Calculated properties

Within G₀W₀@r2SCAN, Pt4Cu5Al (P-1, #2) is found to have a hot-electron lifetime at 2 eV (G0W0) of 13.0 fs, a G0W0 electron inelastic mean free path at 2 eV of 11.4 nm, a G0W0 electron inelastic mean free path at 5 eV of 2.3 nm, a quasihole lifetime at 2 eV from one-shot GW of 4.3 fs and an inelastic scattering length of holes at 2 eV in the G0W0 approximation of 0.5 nm.
A (1 1 4) slab of Pr3GaGe3 (Imm2, #44) was studied in r²SCAN, where its E_surf equals 0.95 J/m^2.
Within r2SCAN+rVV10, a (01-12) slab of Ta7W (R-3m, #166) is found to have an E_surf of 2.99 J/m^2.
Y2NiGaSi5 (Amm2) was studied in r²SCAN, where its enthalpy of formation equals -0.50 eV atom⁻¹.
Within r2SCANh, ordered Mg0.8Hg0.2S (R3m, #160) is found to have an average volume per atom of 23.2 Å^3/atom.
A (0 0 1) slab of Pd5BiSe2 (I4/mmm, #139) was studied in r²SCAN, where its WF equals 4.89 eV.
Within r²SCAN, a (11-23) slab of Y2Fe12Co5 (R-3m, #166) is found to have an E_surf of 2.14 J/m^2.
Within r²SCAN, LiSmS2 (R-3m, #166) is found to have a ρ of 4.28 g/cc and an energy above the convex hull of competing phases of -10 meV atom⁻¹.
Within r2SCAN+DMFT at 600 K with a fixed double counting, paramagnetic, with an assumed rate for phonons, FeCo4 (I4/m, #87) is found to have a dc resistivity ρ at T = 600 K (DMFT) of 52 μΩ-cm and a Seebeck coefficient S of the paramagnetic phase at T = 600 K from DMFT of 1 μV/K.
TiVC2 (R-3m, #166) was studied in GGA-PBEsol, where its modulus of rigidity equals 218 GPa and its modulus of elasticity equals 525 GPa.
Within r2SCAN+rVV10, Tl2Re3S6 (C2/c, #15) is found to have a ρ of 8.14 g/cc, an energy above the convex hull of competing phases of -34 meV atom⁻¹ and an E_coh of 4.91 eV atom⁻¹.
Within r²SCAN, ScIrAl (Pnma, #62) (no spin) is found to have a bulk elastic modulus of 146 GPa.
Sc2O2S (scandium oxysulfide) (P63/mmc, #194) was studied in PBEsol, with HSE06's band energies, where its hole momentum relaxation time equals 18 fs, its hole mobility μh along the tetragonal, trigonal or hexagonal c axis equals 4 cm²/(V s), its hole mobility μh along the most favorable axis, calculated with full matrix elements equals 43 cm²/(V s), its magnitude of the thermoelectric power α for hole doping of 10¹⁸ cm⁻³ within that model equals 490 μV/K, its density of states effective mass m*d of holes from HSE06 bands equals 1.46 m_0 and its basal-plane electron mobility (tetragonal, trigonal or hexagonal crystal) equals 83 cm²/(V s).
PbLa2Se4 (I-42d) was studied in r²SCAN, where its r2SCAN electron-phonon coupling constant λ at a doping of 0.1 electrons per atom equals 0.70, its α²F-weighted log-average phonon energy from r2SCAN with 0.1 excess electrons per atom equals 6.9 meV, its r2SCAN superconducting transition temperature from anisotropic theory with 0.1 added electrons per atom equals 2.4 K and its r2SCAN superconducting Tc for n-type doping of 0.1 electrons/atom equals 2.6 K.
Within r²SCAN, chalcopyrite magnesium silicon arsenide (I-42d, #122) is found to have a r2SCAN phonon thermal conductivity κph in the direction of best heat conduction at 300 K of 21.35 W/mK.
Y4Si3Se (I4/mmm, #139) was studied in r²SCAN, where its modulus of rigidity equals 30 GPa and its modulus of elasticity equals 80 GPa.